formula	system	functional	remark	result
bare tetragonal SrTiO3(001), SrO-ended	ordered monolayer of the sulfonic acid C4H10O3S (R-SO3H → RSO3* + H*, R = butyl, H* on a surface anion), grafting density 4.95 molecules/nm², 3 per simulation cell	BEEF-vdW on rev-vdW-DF2 geometries	not checked against measurements	grafting energy per molecule from the vapour onto the ungrafted surface (favourable when negative) -2.39 eV
bare hexagonal La2O3(0001)	ordered monolayer of the thiol C12H26S (R-SH → RS* + H*, R = dodecyl, H* on a surface anion), grafting density 4.99 molecules/nm², 2 per simulation cell	BEEF-vdW on rev-vdW-DF2 geometries	not checked against measurements; includes a rearrangement of the surface	grafting energy per molecule from the vapour onto the ungrafted surface (favourable when negative) -0.73 eV
bare Re(0001)	ordered monolayer of the carboxylic acid C5H10O2 (R-COOH → RCOO* + ½ H2, R = butyl), 5.08 molecules per nm², 1 per cell	optB88-vdW on rev-vdW-DF2 geometries	not checked against measurements	grafting energy per molecule from the vapour onto the ungrafted surface (favourable when negative) -1.95 eV
pristine RuAl(110)	ordered monolayer of the sulfonic acid C8H18O3S (R-SO3H → RSO3* + ½ H2, R = octyl), grafting density 3.99 molecules/nm², 1 per simulation cell	BEEF-vdW on rev-vdW-DF2 geometries	not checked against measurements; r2SCAN+rVV10's magnetism here may be an artefact	grafting energy per molecule from the vapour onto the ungrafted surface (favourable when negative) -1.88 eV; work function of the surface without the monolayer 4.91 eV
unmodified platinum (111)	ordered monolayer of the thiol C2H6S (R-SH → RS* + ½ H2, R = ethyl), grafting density 4.28 molecules/nm², 2 per simulation cell	rev-vdW-DF2	not checked against measurements	grafting energy per molecule from the vapour onto the ungrafted surface (favourable when negative) -1.63 eV; grafting energy per unit area from the vapour onto the ungrafted surface (negative = favourable) -7.0 eV/nm²; work function of the surface without the monolayer 5.99 eV
bare monoclinic ZrO2(001)	ordered monolayer of the thiol C18H38S (R-SH → RS* + H*, R = octadecyl, H* on a surface anion), 3.73 molecules per nm², 1 per cell	BEEF-vdW on rev-vdW-DF2 geometries	not checked against measurements; the surface may rebuild to a lower form	grafting energy per molecule from the vapour onto the ungrafted surface (favourable when negative) -2.00 eV
unmodified rhodium (111)	ordered monolayer of the carboxylic acid C12H24O2 (R-COOH → RCOO* + ½ H2, R = undecyl), grafting density 5.36 molecules/nm², 1 per simulation cell	r²SCAN+rVV10 on rev-vdW-DF2 geometries	not checked against measurements	grafting energy per molecule from the vapour onto the ungrafted surface (favourable when negative) -1.83 eV; work function of the surface without the monolayer 5.25 eV
bare Ni(111)	ordered monolayer of the alkyne C12H5F17 (R-C≡CH → RCC* + ½ H2, R = 1H,1H,2H,2H-perfluorodecyl), 2.4 molecules per nm², 1 per cell	BEEF-vdW on rev-vdW-DF2 geometries	not checked against measurements	grafting energy per molecule from the vapour onto the ungrafted surface (favourable when negative) -1.99 eV; work function of the surface without the monolayer 5.27 eV
unmodified iridium (111)	ordered monolayer of the carboxylic acid C7H5F9O2 (R-COOH → RCOO* + ½ H2, R = 1H,1H,2H,2H-perfluorohexyl), grafting density 2.62 molecules/nm², 1 per simulation cell	r²SCAN+rVV10 on rev-vdW-DF2 geometries	not checked against measurements; a thicker slab probably binds a little more strongly	grafting energy per molecule from the vapour onto the ungrafted surface (favourable when negative) -1.42 eV
unmodified silver (111)	ordered monolayer of the carboxylic acid C12H22O2 (R-COOH → RCOO* + ½ H2, R = undec-10-enyl), grafting density 5.56 molecules/nm², 2 per simulation cell	BEEF-vdW on rev-vdW-DF2 geometries	not checked against measurements	grafting energy per molecule from the vapour onto the ungrafted surface (favourable when negative) -0.49 eV; work function of the surface without the monolayer 4.65 eV
unmodified titanium (0001)	ordered monolayer of the amine C10H6F17N (R-NH2 → RNH2*, R = 1H,1H,2H,2H-perfluorodecyl), grafting density 3.37 molecules/nm², 1 per simulation cell	rev-vdW-DF2	not checked against measurements; r2SCAN+rVV10's magnetism here may be an artefact; without spin, though the layer may be magnetic	grafting energy per molecule from the vapour onto the ungrafted surface (favourable when negative) -1.81 eV; grafting energy per unit area from the vapour onto the ungrafted surface (negative = favourable) -6.1 eV/nm²
bare ZrN(100)	ordered monolayer of the phosphonic acid C6H7O3P (R-PO(OH)2 → RPO3H* + ½ H2, R = phenyl), 4.77 molecules per nm², 2 per cell	BEEF-vdW on rev-vdW-DF2 geometries	not checked against measurements	grafting energy per molecule from the vapour onto the ungrafted surface (favourable when negative) -3.53 eV; work function of the surface without the monolayer 2.72 eV
Si(111), with one OH on each top Si atom	ordered monolayer of the silanetriol C10H7F17O3Si (O-H* + R-Si(OH)3 → O-Si(OH)2R* + H2O, R = 1H,1H,2H,2H-perfluorodecyl), 3.13 molecules per nm², 2 per cell	optB88-vdW on rev-vdW-DF2 geometries	not checked against measurements; the silanes aren't cross-linked	grafting energy per molecule from the vapour onto the ungrafted surface (favourable when negative) -2.20 eV
uncovered (110) surface of SnO2 with the rutile structure	ordered monolayer of the carboxylic acid C7H6O2 (R-COOH → RCOO* + H*, R = phenyl, H* on a surface anion), grafting density 3.11 molecules/nm², 2 per simulation cell	BEEF-vdW on rev-vdW-DF2 geometries	not checked against measurements; sensitive to the slab's thickness	grafting energy per molecule from the vapour onto the ungrafted surface (favourable when negative) -2.19 eV
bare Cu(110)	ordered monolayer of the amine C6H7N (R-NH2 → RNH2*, R = phenyl), 3.19 molecules per nm², 2 per cell	r²SCAN+rVV10 on rev-vdW-DF2 geometries	not checked against measurements; a thicker slab binds a little more weakly	grafting energy per molecule from the vapour onto the ungrafted surface (favourable when negative) -1.28 eV
bare (010) facet of the β polymorph of Ga2O3	ordered monolayer of the carboxylic acid C9H18O2 (R-COOH → RCOO* + H*, R = octyl, H* on a surface anion), grafting density 4.37 molecules/nm², 3 per simulation cell	BEEF-vdW on rev-vdW-DF2 geometries	not checked against measurements; the uncoated surface has a lower, rebuilt form	grafting energy per molecule from the vapour onto the ungrafted surface (favourable when negative) -2.53 eV
unmodified ruthenium (0001)	ordered monolayer of the amine C10H6F17N (R-NH2 → RNH2*, R = 1H,1H,2H,2H-perfluorodecyl), grafting density 2.65 molecules/nm², 1 per simulation cell	rev-vdW-DF2	not checked against measurements	grafting energy per molecule from the vapour onto the ungrafted surface (favourable when negative) -1.94 eV; grafting energy per unit area from the vapour onto the ungrafted surface (negative = favourable) -5.1 eV/nm²; work function of the surface without the monolayer 5.35 eV
bare wurtzite ZnO(10-10)	ordered monolayer of the sulfonic acid C6H6O3S (R-SO3H → RSO3* + H*, R = phenyl, H* on a surface anion), 2.39 molecules per nm², 2 per cell	optB88-vdW on rev-vdW-DF2 geometries	not checked against measurements	grafting energy per molecule from the vapour onto the ungrafted surface (favourable when negative) -3.24 eV
pristine GaN(10-10)	ordered monolayer of the phosphonic acid C12H11O3P (R-PO(OH)2 → RPO3H* + H*, R = biphenyl-4-yl, H* on a surface anion), grafting density 4.06 molecules/nm², 2 per simulation cell	optB88-vdW on rev-vdW-DF2 geometries	not checked against measurements; protons moved, so the layer isn't quite the equation's product	grafting energy per molecule from the vapour onto the ungrafted surface (favourable when negative) -5.37 eV
unmodified molybdenum (110)	ordered monolayer of the carboxylic acid C7H5F9O2 (R-COOH → RCOO* + ½ H2, R = 1H,1H,2H,2H-perfluorohexyl), grafting density 2.86 molecules/nm², 1 per simulation cell	r²SCAN+rVV10 on rev-vdW-DF2 geometries	not checked against measurements; a carboxylate has bent over, and binds through its carbon too	grafting energy per molecule from the vapour onto the ungrafted surface (favourable when negative) -2.90 eV
uncovered (110) surface of TiO2 with the rutile structure	ordered monolayer of the carboxylic acid C13H23F3O2 (R-COOH → RCOO* + H*, R = 12,12,12-trifluorododecyl, H* on a surface anion), grafting density 2.61 molecules/nm², 1 per simulation cell	optB88-vdW on rev-vdW-DF2 geometries	not checked against measurements; sensitive to the slab's thickness	grafting energy per molecule from the vapour onto the ungrafted surface (favourable when negative) -3.15 eV
unmodified aluminum (111)	ordered monolayer of the amine C12H27N (R-NH2 → RNH2*, R = dodecyl), grafting density 3.63 molecules/nm², 1 per simulation cell	optB88-vdW on rev-vdW-DF2 geometries	not checked against measurements; a thicker slab binds a little more weakly	grafting energy per molecule from the vapour onto the ungrafted surface (favourable when negative) -2.06 eV
unmodified tungsten (110)	ordered monolayer of the phosphonic acid C11H23O3P (R-PO(OH)2 → RPO3H* + ½ H2, R = undec-10-enyl), grafting density 4.04 molecules/nm², 2 per simulation cell	rev-vdW-DF2	not checked against measurements	grafting energy per molecule from the vapour onto the ungrafted surface (favourable when negative) -3.54 eV; grafting energy per unit area from the vapour onto the ungrafted surface (negative = favourable) -14.3 eV/nm²; work function of the surface without the monolayer 5.12 eV
unmodified palladium (111)	ordered monolayer of the amine C12H27N (R-NH2 → RNH2*, R = dodecyl), grafting density 4.36 molecules/nm², 2 per simulation cell	rev-vdW-DF2	not checked against measurements; r2SCAN+rVV10's magnetism here may be an artefact	grafting energy per molecule from the vapour onto the ungrafted surface (favourable when negative) -1.81 eV; grafting energy per unit area from the vapour onto the ungrafted surface (negative = favourable) -7.9 eV/nm²; work function of the surface without the monolayer 5.56 eV